Calculations on the etch step (*Ge)(*GeF)(*Si)SiF → the surface without it + SiF2(g) (SiF2 leaving, with its neighbour's F; once the site has reacted with 1 F2) on Si0.5Ge0.5(100)-p(2×2) buckled-dimer surface, no adsorbates (1.22 nm² surface cell) with r²SCAN+rVV10 (remark: for the first to leave a perfect terrace; one random arrangement of the alloy) yield a zero point correction to the reaction energy (separated products) of -0.09 eV.
With r²SCAN+rVV10, we obtain for the reaction Ge-Ge + HCl → Ge-Cl + H-Ge of one molecule with one Ge-Ge bond in GeSe in non-crystalline form (one 2.59-Å bond chosen because its product lies low, the Ge under attack bonded to 2 Se and 1 Ge, the departing Ge to 3 Se and 1 Ge at 107°, 116° and 122° to that bond) (remark: a learned potential made the glass; the molecule splits at another bond first) a zero-point contribution to the energy of reaction (referenced to the isolated molecule and pristine glass) of 0.05 eV.
With r²SCAN+rVV10, we obtain for the reaction O-Zr(C5H5)(NMe2)2* → O-ZrH(C5H5)(NMe2)* + MeN=CH2 (β-hydride elimination; following O-H* + ZrCp(NMe2)3 → O-Zr(C5H5)(NMe2)2* + HNMe2; the grafted Zr is bonded to two O of the surface) on monoclinic ZrO2(-111) with a bridging hydroxyl coverage of 4.5 OH/nm² (1.33 nm² surface cell) a difference in zero-point energy between the separated products and the reactant state (products minus reactant) of -0.20 eV.
With r²SCAN+rVV10, we obtain for the reaction WF6 → WF5* + F* (dissociative adsorption) on bare Ti(0001) (1.19 nm² cell) (remark: other bonds change too; r2SCAN+rVV10's magnetism here may be an artefact) a ΔE_ZPE of the product state, referenced to the separated reactants of -0.05 eV.
Calculations on the ligand transfer F* + GaCl3 → Cl* + GaFCl2, which hands Cl to a top Al atom (originally bonded to 3 O and 3 F) on fluorinated α-Al2O3(0001), with 15.3 F per nm² (1.37 nm² cell) with r²SCAN+rVV10 (remark: a surface atom is also pulled from its site; the product has a lower form) yield a ZPVE correction to ΔE_rxn (separated products relative to separated reactants) of -0.03 eV.
With r²SCAN+rVV10, we obtain for the etch step (*N)(*O)2Si(NH2) + HF(g) → (*N)(*O)2SiF + NH3(g) (HF replacing NH2) on amorphous Si2N2O with 1.7 NH2, 3.4 OH and 3.4 NH per nm² (at the Si that starts bonded to O at 1.63, O at 1.64, N at 1.71 and N at 1.72 Å, whose 1.71 Å bond breaks, 1.18 nm² cell) (remark: its edge-sharing tetrahedra may be unusually reactive; one patch of a glass that a learned potential made; one site of one small amorphous model; the surface is metastable, as it has a lower form) a ΔE_ZPE (separated reactants → separated products) of 0.05 eV.
With r²SCAN+rVV10, we obtain for the reaction H* + Br* → HBr(g) (recombinative desorption) at the two atoms of one dimer (Ge-H and Sn-Br) on 2×1-reconstructed Ge(001), otherwise H-terminated (2.56 nm² surface cell) a difference in zero-point energy between the separated products and the reactant state (products minus reactant) of -0.06 eV.
With r²SCAN+rVV10, we obtain for the reaction Ga-O + HCl → Ga-Cl + H-O of one molecule with one Ga-O bond in Ga2O3 in non-crystalline form (attack at the Ga of one GaO4 unit, 1.85 Å bond taken as typical, leaving O shared by 3 Ga at 113° and 130° to this bond) (remark: a learned potential made the glass; other bonds change too; the molecule falls apart with no barrier; the attacked bond doesn't fully break; includes a lasting rearrangement of the glass) a zero-point contribution to the energy of reaction (referenced to the isolated molecule and pristine glass) of 0.17 eV.
With r²SCAN+rVV10, we obtain for the etch step (*Si)2(*SiCl)SiCl + HCl(g) → (*Si)2SiCl2 + *SiHCl (HCl breaking the Si-Si dimer bond; doped with As; As in place of a subsurface Si, two bonds from the site) on Cl/Si(100)-(2×1) with Cl-Si-Si-Cl dimers (1.18 nm² surface cell) (remark: a state is metallic, and so sensitive to the k-mesh; for very heavy doping, and the dopant's effect is uncertain by about 0.1 eV) a vibrational zero-point correction to the product energy with respect to the infinitely separated reactants of 0.07 eV.
Calculations on the reaction Si-N + HCl → Si-Cl + H-N of one molecule with one Si-N bond in Si46N32C26H28 model of a-SiCN:H at 21 at% H (at a single typical bond 1.73 Å long, where the attacked Si has 1 Si–H, 2 Si–N and 1 Si–C bonds and the leaving N has 3 N–Si bonds, the reacting one at 123° and 126° to the others) with r²SCAN+rVV10 (remark: the glass is a bond-switching model; other bonds change too; this glass's gap and easiest reactions may be those of defects; the molecule splits at another bond first; the attacked bond doesn't fully break) yield a zero-point contribution to the energy of reaction (referenced to the isolated molecule and pristine glass) of 0.20 eV.
Calculations on the etch step *NH + HBr(g) → Br (on 3 Mo) + *NH-H (HBr splitting its H-Br bond; once the site has reacted with 1 HBr) on bare β-Mo2N(001) (1.44 nm² cell) with r²SCAN+rVV10 (remark: r2SCAN+rVV10's magnetism here may be an artefact; the surface is metastable, as it has a lower form) yield a zero-point contribution to the reaction energy, referenced to the separated reactants and taken to the product of 0.20 eV.
With r²SCAN+rVV10, we obtain for the reaction In-O + HBr → In-Br + H-O of one molecule with one In-O bond in In2O3 in non-crystalline form (at one 2.07 Å bond selected for low transition-state and product energies, attacked In coordinated by 5 O, leaving O by 3 In, In–O–In angles of 93° and 115° to the breaking bond) (remark: a learned potential made the glass; other bonds change too; the molecule splits at another bond first; the attacked bond doesn't fully break) a zero-point contribution to the energy of reaction (referenced to the isolated molecule and pristine glass) of 0.12 eV.